Crystal	Case	Functional	Remark	Electronic contribution to the reaction energy [eV]	Reaction free energy at 200 °C with each gas at 1 bar [eV]	Reaction free energy at 300 °C with each gas at 1 bar [eV]	Reaction free energy at 400 °C with each gas at 1 bar [eV]
reaction Mo(N(CH3)2)4(g) + 17/6 AlH3(N(CH3)3)(g) → Mo(s) + 17/6 AlH2(N(CH3)2)(g) + 17/6 N(CH3)3(g) + HN(CH3)2(g) + 3/4 H2(g) + 1/12 N2(g) + 1/3 CH4(g)	-	rev-vdW-DF2	this method missed its lab check, putting depositions too far uphill	-0.39	-3.32	-3.90	-4.47
conversion of 5 gaseous Mo(C<sub>6</sub>H<sub>6</sub>)<sub>2</sub> and 3/2 gaseous Si<sub>2</sub>H<sub>6</sub> into solid Mo<sub>5</sub>Si<sub>3</sub>, 10 gaseous C<sub>6</sub>H<sub>6</sub> and 9/2 gaseous H<sub>2</sub>	-	rev-vdW-DF2	this method missed its lab check, putting depositions too far uphill	-11.18	-16.50	-17.57	-18.64
TiSi<sub>2</sub> deposition via TiF<sub>4</sub>(g) + 6 SiH<sub>3</sub>Cl(g) → TiSi<sub>2</sub>(s) + SiF<sub>4</sub>(g) + 3 SiH<sub>2</sub>Cl<sub>2</sub>(g) + 6 H<sub>2</sub>(g)	-	r²SCAN+rVV10//rev-vdW-DF2	this method missed its lab check, putting depositions too far uphill	-1.88	-3.16	-3.39	-3.64
reaction Ni(iPr-dad)2(g) + 12 H2O2(g) → Ni(s) + 12 CO2(g) + 4 HCN(g) + 26 H2(g)	iPr-dad: 1,4-diisopropyl-1,4-diazabutadiene	optB88-vdW//rev-vdW-DF2	this method missed its lab check, putting depositions too far uphill	-21.30	-44.25	-47.90	-51.59
deposition of MoSi<sub>2</sub>(s) from MoCl<sub>5</sub>(g) and 9/4 Si<sub>2</sub>H<sub>6</sub>(g), releasing 5/2 SiCl<sub>2</sub>(g) and 27/4 H<sub>2</sub>(g)	-	optB88-vdW//rev-vdW-DF2	this method missed its lab check, putting depositions too far uphill	-1.27	-4.87	-5.54	-6.22
reaction [Cu(iPr-amd)]2(g) → 2 Cu(s) + 15/2 C(s) + 2 N2(g) + 17/2 CH4(g)	iPr-amd: N,N'-diisopropylacetamidinate	r²SCAN+rVV10//rev-vdW-DF2	this method missed its lab check, putting depositions too far uphill	-4.18	-11.29	-12.59	-13.87
the reaction Co(acac)2(g) + 3 HCHO(g) → Co(s) + 3 C2H2(g) + 7 CO(g) + 7 H2(g)	acac: acetylacetonate	r²SCAN+rVV10//rev-vdW-DF2	this method missed its lab check, putting depositions too far uphill	16.02	5.26	3.41	1.56
the reaction RuCp2(g) + 6 AlH3(N(CH3)3)(g) → RuAl6(s) + 6 N(CH3)3(g) + 5 C2H4(g) + 4 H2(g)	-	r²SCAN+rVV10//rev-vdW-DF2	this method missed its lab check, putting depositions too far uphill	-2.43	-7.43	-8.53	-9.63
reaction 2 Ni(iPr-dad)2(g) + 9/2 [AlH(CH3)2]2(g) → Ni2Al3(s) + 6 AlH2(CH3)(g) + 12 CH3CCH(g) + 8 HCN(g) + 41/2 H2(g)	iPr-dad: 1,4-diisopropyl-1,4-diazabutadiene	rev-vdW-DF2	this method missed its lab check, putting depositions too far uphill	49.42	15.15	9.30	3.45
reaction 3 Hf(N(CH3)2)4(g) + 9/2 N2H4(g) → Hf3N4(s) + 12 CH3NCH2(g) + 15/2 H2(g) + 5 NH3(g)	-	r²SCAN+rVV10//rev-vdW-DF2	this method missed its lab check, putting depositions too far uphill	3.65	-9.90	-12.18	-14.47
reaction 2 WOCl4(g) + 3 SiH4(g) → W(s) + WO2Cl2(g) + 3 SiCl2(g) + 6 H2(g)	-	r²SCAN+rVV10//rev-vdW-DF2	this method missed its lab check, putting depositions too far uphill	2.12	-1.43	-2.10	-2.77
reaction 103/5 CuAl(s) + Cu(hfac)(vtms)(g) → 12/5 Cu9Al4(s) + 2/3 Al2O3(s) + 23/12 Al4C3(s) + 2 AlF3(s) + SiC(s) + 13/4 CH4(g)	hfac: hexafluoroacetylacetonate, vtms: vinyltrimethylsilane, SiC5H12	rev-vdW-DF2	this method missed its lab check, putting depositions too far uphill	-25.85	-26.43	-26.47	-26.54
the reaction 1/2 [Cu(Me-amd)]2(g) + Zn(C2H5)2(g) → Cu(s) + Zn(Me-amd)(C2H5)(g) + 1/2 C2H4(g) + 1/2 C2H6(g)	Me-amd: N,N'-dimethylacetamidinate	rev-vdW-DF2	this method missed its lab check, putting depositions too far uphill	-0.80	-1.28	-1.38	-1.48
the reaction Sc(N(CH3)2)3(g) + 1/3 Si3H8(g) → ScSi(s) + 3 CH3NCH2(g) + 17/6 H2(g)	-	RPBE//rev-vdW-DF2	this method missed its lab check, putting depositions too far uphill	2.35	-0.92	-1.49	-2.06
reaction 4 Ti(CH3)Cl3(g) + NH3(g) → TiN(s) + 3 TiCl4(g) + CH3(g) + 3 CH4(g)	-	RPBE//rev-vdW-DF2	this method missed its lab check, putting depositions too far uphill	-2.58	-3.29	-3.42	-3.54
the reaction Cu(hfac)2(g) + 3 AlH3(N(CH3)3)(g) → CuAl(s) + 2 AlH2(hfac)(g) + 3 N(CH3)3(g) + 5/2 H2(g)	hfac: hexafluoroacetylacetonate	rev-vdW-DF2	this method missed its lab check, putting depositions too far uphill	-3.36	-5.77	-6.23	-6.69